Computed values

monolayer PtSe2 on a polar monolayer of α-In2Se3-type Ga2Se3, 1×1 on 1×1 cells, the polar layer strained to fit, the polar layer's dipole away from PtSe2, which lies on its sixfold side
functional: HSE06-D3(BJ) on r2SCAN+rVV10 geometries
remark: not checked against measurements
electric potential of the vacuum above relative to the vacuum below: -1.498 V